Computed values

## monoclinic ZrO$_2$ (#14), Cu-on-Zr substitution
hybrid DFT (HSE06) results
remark: further charges may be stable
(0/-) acceptor level below the conduction band: 4.12 eV
(-/2-) double acceptor level above the valence band: 1.32 eV
(-/2-) double acceptor level below the conduction band: 3.93 eV
(2-/3-) triple acceptor level above the valence band: 4.15 eV
(2-/3-) triple acceptor level below the conduction band: 1.11 eV